Simulation summary

alpha-germanium selenide, Mg_Ge defect | HSE06 | nearest-neighbour Mg–Se distance, charge state 0 2.58 angstrom | distance of the Mg atom from the lattice site, charge 0 0.47 angstrom